Ti3Ag3Au [Cmmm], -2.4% biaxial strain in the (010) plane, other dimensions held
functional: PBEsol
theoretical VBM–CBM gap: 0.00 eV

ReTiSe4 [Cmmm]
functional: RPA@r2SCAN
formation energy from the elements: -0.46 eV atom⁻¹

FeIn₃Ir₄ [P4/mmm], biaxially strained by -1.2% in the (001) plane
functional: GAM
remark: doubtful: it relaxed to a cell whose proportions differ from the given one's by over 8%
mean atomic volume: 16.4 Å^3/atom

C₃HfSiTi₃ [R3m], ε_[0001] = +1%, uniaxial
functional: SOGGA
DOS within ~0.2 eV of E_F: 0.310 states/eV per atom

CPb₂Sn [Ama2], biaxially strained by +1.5% in the (001) plane
functional: PET-OMAD-S (machine-learned potential)
strain energy: 3.118 meV atom⁻¹
average in-plane normal stress (+ tensile, − compressive): 1.215 GPa

bcc V, +2% (111) biaxial strain, out-of-plane dimension fixed
functional: MEAM (force field)
strain energy: 11.39 meV atom⁻¹
average in-plane normal stress (+ tensile, − compressive): 6.262 GPa

O₅SeTi [C2/c]
functional: PET-OMat-S (machine-learned potential)
remark: without LO-TO splitting
highest phonon wavenumber at q = 0 (without LO–TO splitting): 912 cm⁻¹

Tl2Li2SeTe [P4mm]
functional: HSE06
crystal density: 6.561 g/cm³
mean nearest-neighbour distance: 2.917 Å
unit cell dimension a: 4.575 Å
lattice parameter c: 7.607 Å
average first-shell bond length around the Tl site: 3.582 Å

AsGdOZn [P4/nmm]
functional: LDA+U+SOC
net magnetic moment μ: 1.74 μB/atom

Hf3NbCN2 [Imm2], +1% uniaxial strain along [001]
functional: PBEsol
DOS within ~0.2 eV of E_F: 0.426 states/eV per atom
strain energy: 1.489 meV atom⁻¹
uniaxial tensile stress (negative in compression): 3.906 GPa

Mg3Co4Ga [P4/mmm], on the lattice of Mg3Rh4Ga
functional: r²SCAN
remark: doubtful: the cells may be in different spin or electronic states, so their differences needn't come from the stated change
net magnetic moment μ: 0.68 μB/atom

ullmannite-type BiIrSe, ε_[111] = +1.6%, uniaxial
functional: HSE06
mean atomic volume: 21.1 Å^3/atom

Ga₂NP [Amm2]
functional: r2SCAN+rVV10
formation energy from the elements: -0.05 eV atom⁻¹

Cu₅Ni₂Pt [I4/mmm]
functional: SevenNet-l3i5 (machine-learned potential)
elastic stiffness coefficient c44: 84.27 GPa
ν_VRH: 0.354
longitudinal sound speed in the polycrystalline material: 4.730 km/s
aggregate shear-wave velocity V_S: 2.250 km/s
Debye temperature from elastic wave velocities: 328.8 K

Li₅MnNa₃O₆ [Cmc2₁]
functional: PBE+U
unit cell dimension a: 9.755 Å
lattice parameter b: 5.910 Å
lattice parameter c: 12.63 Å

AgTi₂ [I4/mmm], ε_[100] = +1.5%, uniaxial
functional: r²SCAN
mean atomic volume: 17.2 Å^3/atom

ClLaO₄Sb₂ [P4/mmm]
functional: LAK
formation energy from the elements: -2.25 eV atom⁻¹

B₂MoNi [Pnma]
functional: r²SCAN
unit cell dimension a: 5.289 Å
lattice parameter b: 3.112 Å
lattice parameter c: 8.981 Å
crystal density: 7.920 g/cm³
mean nearest-neighbour distance: 1.971 Å

MgPt₆Zn [Fm3̄m], biaxially strained by -1.6% in the (111) plane
functional: HSE06
theoretical VBM–CBM gap: 0.00 eV

Se₇Sr₃V₂ [I4/mmm]
functional: PBEsol+DMFT
largest screened d-shell local moment in the paramagnetic phase: 1.096 μ_B
largest instantaneous d-shell magnetic moment: 2.035 μ_B
quasiparticle mass renormalisation: 1.972

Nb₂Ni₅Pd₅ [Pmmm]
functional: MS-PBEl
DOS within ~0.4 eV of E_F: 0.853 states/eV per atom

AsHgSbSr₂ [Cmc2₁], biaxially strained by +0.5% in the (001) plane
functional: r²SCAN
theoretical VBM–CBM gap: 0.19 eV

hcp Ta
functional: RPA@r2SCAN
E − E(Cccm): 179.1 meV atom⁻¹

SSe₅Ti₂V [P3m1], strained +3% in shear between [112̄0] and [11̄00]
functional: HSE06+D3(BJ)
theoretical VBM–CBM gap: 0.00 eV